DFT results

Compound; Space group; Theory; Theoretical VBM–CBM gap [eV]
CaCN2; R-3m; DD-PBE0; 5.88